DFT results

CaAg(010) on top of MgV$_{2}$O$_{6}$(001) by r2SCAN+rVV10 -> minimum distance across the interface d$_{min}$ 2.25 Å, interface dipole potential -1.77 eV
R-3m MoB2(01-12) on Fm-3m MgO(100) by r2SCAN+rVV10 -> minimum distance across the interface d$_{min}$ 2.21 Å, interface dipole potential 1.50 eV